Crystal & System & Functional & Remark & Result \\
\hline
amorphous ternary oxide containing gallium and zinc in a mole ratio of 5 to 1 & O atom (bonded to 2 Ga at 1.80 to 1.97 Å), non-defective cell, melt-quench realization 6 & r2SCAN with semicore states & such values missed their lab check; a learned potential made the glass & ¹⁷O NMR quadrupolar coupling parameter C_Q 6.38 MHz \\
amorphous ternary oxide containing gallium and zinc in a mole ratio of 2 to 1 & O atom (bonded to 2 Ga and 1 Zn; 3.22 Å from the defect) at interstitial H (charge -1; as a hydroxyl; nearest metals Ga at 2.4 Å, Zn at 2.5 Å, Zn at 3.1 Å, Ga at 3.1 Å and Zn at 3.2 Å) & r2SCAN & such values missed their lab check; a learned potential made the glass; it may ionize in a larger cell; metals trap two of the electrons & ¹⁷O NMR quadrupolar coupling parameter C_Q 4.55 MHz; EFG tensor asymmetry 0.71 \\
amorphous ternary oxide containing indium and gallium in a mole ratio of 1 to 2 & O atom (bonded to 1 In and 2 Ga; 3.85 Å from the defect) at interstitial H (charge -1; as a hydroxyl; nearest metals Ga at 2.3 Å, In at 2.5 Å, In at 2.5 Å, In at 2.8 Å and Ga at 3.1 Å) & LAK on r2SCAN geometries & such values missed their lab check; a learned potential made the glass; metals trap two of the electrons, and in HSE06 such forms are almost never as stable as charge +1; includes a lasting rearrangement of the glass & ¹⁷O NMR quadrupolar coupling parameter C_Q -5.11 MHz \\
amorphous ternary oxide containing indium and gallium in a mole ratio of 2 to 1 & O atom (bonded to 2 In and 2 Ga; to 3 In and 1 Ga without the defect; 2.03 Å from the defect) at an O vacancy (charge +2; the missing O was bonded to 2 In and 1 Ga; nearest metals Ga at 2.0 Å, In at 2.2 Å, In at 2.6 Å, In at 3.0 Å and Ga at 3.4 Å) & r2SCAN & such values missed their lab check; a learned potential made the glass & ¹⁷O NMR quadrupolar coupling parameter C_Q 2.75 MHz; EFG tensor asymmetry 0.70 \\
non-crystalline In–Ga–Zn oxide with [In]:[Ga]:[Zn] = 2:3:1 & O atom (bonded to 1 In and 2 Ga; 2.48 Å from the defect) at an O vacancy (charge +2; the missing O was bonded to 2 In, 1 Ga and 1 Zn; nearest metals In at 2.0 Å, Zn at 2.0 Å, In at 2.4 Å, Ga at 2.6 Å and Ga at 3.6 Å) & r2SCAN & such values missed their lab check; a learned potential made the glass & ¹⁷O NMR quadrupolar coupling parameter C_Q 5.47 MHz; EFG tensor asymmetry 0.42 \\
non-crystalline In–Ga–Zn oxide with [In]:[Ga]:[Zn] = 1:2:1 & O atom (bonded to 2 Ga and 1 Zn; 3.25 Å from the defect) at an O vacancy holding one H (charge +1; as H on metal; the missing O was bonded to 2 Ga and 1 Zn; nearest metals Ga at 1.6 Å, Zn at 2.6 Å, Ga at 2.7 Å, Ga at 2.9 Å and Ga at 3.1 Å) & r2SCAN & such values missed their lab check; a learned potential made the glass & ¹⁷O NMR quadrupolar coupling parameter C_Q 5.52 MHz; EFG tensor asymmetry 0.64 \\
non-crystalline In–Ga–Zn oxide with [In]:[Ga]:[Zn] = 1:4:1 & O atom (bonded to 2 In and 1 Ga; 3.06 Å from the defect) at interstitial H (charge -1; as H on metal; nearest metals Zn at 1.7 Å, In at 1.8 Å, Ga at 2.8 Å, Ga at 2.9 Å and Ga at 3.4 Å) & r2SCAN & such values missed their lab check; a learned potential made the glass; usually not the lowest form at this charge & ¹⁷O NMR quadrupolar coupling parameter C_Q 6.02 MHz; EFG tensor asymmetry 0.40 \\